First-principles data

a-HfO2-coated a-SiO2, O atom (bonded to 3 Hf at 2.01 to 2.22 Å; 2.3 Å from the defect's centre; 2.3 Å into the amorphous HfO2 from the interface) at an O vacancy with added H (charge -1; 1.5 Å into the amorphous HfO2 from the interface) in a stack by HSE06 (remark: one small model of the interface) => q_O (IAO, ground state) -0.77 e
(110) silicon with HfO2 over an interlayer of SiO2, O atom (bonded to 3 Hf at 2.07 to 2.19 Å; 1.3 Å from the defect's centre; 3.4 Å into the amorphous HfO2 from the SiO2/HfO2 interface nearest the channel's upper face) at an O vacancy (charge +2; 3.5 Å into the amorphous HfO2 from the SiO2/HfO2 interface nearest the channel's upper face) in a stack by HSE06 (remark: one small model of the interface; includes a wider rearrangement of the stack; atoms move off their sites; the defect has rebonded away from its first site) => q_O (IAO, ground state) -0.79 e